Simulation summary

MoOI2 adsorbate on Mo(110) | detailed balance with unit sticking on rev-vdW-DF2 (remark: this method missed its lab check on binding energies; some starts fell apart, so it may be short-lived) | log10 of the desorption rate constant in s⁻¹ at 200 °C -46.6 | log10 of the desorption rate constant in s⁻¹ at 300 °C -35.2 | log10 of the desorption rate constant in s⁻¹ at 400 °C -27.1
CH3 adsorbate on Ru(10-11) | detailed balance with unit sticking on RPBE//rev-vdW-DF2 (remark: the same calculation in rev-vdW-DF2 missed its lab check on binding energies) | log10 of the desorption rate constant in s⁻¹ at 200 °C -3.6 | log10 of the desorption rate constant in s⁻¹ at 300 °C -0.1 | log10 of the desorption rate constant in s⁻¹ at 400 °C 2.3
SiI3N(C(CH3)(NCH(CH3)2))(CH(CH3)2) adsorbed on Ni-terminated δ-Ni2Si(100) (axes b < a < c) | detailed balance with unit sticking on rev-vdW-DF2 (remark: this method missed its lab check on binding energies; a lower, chelated state may have been missed) | log10 of the desorption rate constant in s⁻¹ at 200 °C -0.2 | log10 of the desorption rate constant in s⁻¹ at 300 °C 3.3 | log10 of the desorption rate constant in s⁻¹ at 400 °C 5.8
SiH3F adsorbed on Si-terminated MnP-type RhSi(011) (axes b < a < c) | detailed balance with unit sticking on optB88-vdW//rev-vdW-DF2 (remark: the same calculation in rev-vdW-DF2 missed its lab check on binding energies; some starts fell apart, so it may be short-lived) | log10 of the desorption rate constant in s⁻¹ at 200 °C 10.7 | log10 of the desorption rate constant in s⁻¹ at 300 °C 11.7 | log10 of the desorption rate constant in s⁻¹ at 400 °C 12.3